Calculated properties

- Y-doped polar orthorhombic HfO$_{2}$ (Pca2₁) with Y on 6.25% of cation sites and charge-compensating vacancies on 1.56% of O sites, (111) film, -2% biaxial strain, Hf$_{30}$Y$_{2}$O$_{63}$ SQS cell, homogeneous polarization switching via the tetragonal phase: HSE06 on r2SCAN+rVV10 geometries calculated electronic band gap (at the transition state) 5.41 eV
- Pr-doped polar orthorhombic HfO$_{2}$ (Pca2₁) with Pr on 6.25% of cation sites and charge-compensating vacancies on 1.56% of O sites, zero stress, one Hf$_{30}$Pr$_{2}$O$_{63}$ special quasirandom structure (SQS): HSE06 on r2SCAN+rVV10 geometries (remark: not checked against measurements; 4f levels left out) calculated electronic band gap (counting any defect levels) 4.96 eV
- polar orthorhombic (Pca21) ZrO2 with Mg on 6.25% of the cation sites and Mo on 6.25% of the cation sites, stress-free, one quasi-random Zr28Mg2Mo2O64 cell: HSE06 (remark: not checked against measurements) calculated electronic band gap (counting any defect levels) 3.49 eV
- rocksalt-structured GaN with 25% of its cation sites taken by Zn and 8.33% by Mo, zero stress, one Ga$_{32}$Zn$_{12}$Mo$_{4}$N$_{48}$ special quasirandom structure (SQS): r2SCAN+rVV10 (remark: the same calculation in HSE06 missed its lab check) calculated electronic band gap (counting any defect levels) 0.95 eV